Computed values

crystal	case	method	remark	result
clean (101) face of TiO2 in the anatase structure	surface Ti atom (bonded to 5 O, and to C of the adsorbate; 0.7 Å below the adsorbate-free surface's top heavy atom) beside intact adsorbed pyrrole, coverage 0.86 per nm²	r2SCAN on r2SCAN+rVV10 geometries	less sure, as electrons probably drifted into a level that the hole pulls down	Bader charge on core-ionised Ti, counting the hole's positive charge 2.04 e
bare C54-TiSi2(001)	surface Ti atom (bonded to 8 Si, and to Si of the adsorbate; level with the adsorbate-free surface's top heavy atom; one of 2 alike) beside reacted SiCl2 (split into Si (on Si and Ti) and 2 × Cl (on Ti)), coverage 0.64 per nm²	r2SCAN on r2SCAN+rVV10 geometries	the thin slab distorts; the surface is metastable, as it has a lower form; other products may be lower	ground-state Bader charge of Ti 1.27 e; Bader charge on core-ionised Ti, counting the hole's positive charge 0.87 e